{"compound": "aluminum nitride", "system": "Sn(Al) center, net charge +1 e", "method": "GGA-PBEsol", "on-site force constant of Sn along the softest direction [eV/Å²]": 23.9, "middle eigenvalue of the on-site force-constant matrix of Sn [eV/Å²]": 27.0, "on-site spring constant k_max of tin in the direction of greatest stiffness [eV/Å²]": 27.0}
{"compound": "baddeleyite-type hafnium oxide", "system": "Sn(Hf) center, net charge -2 e", "method": "r²SCAN", "on-site force constant of Sn along the softest direction [eV/Å²]": 10.6, "middle eigenvalue of the on-site force-constant matrix of Sn [eV/Å²]": 13.1, "on-site spring constant k_max of tin in the direction of greatest stiffness [eV/Å²]": 14.9}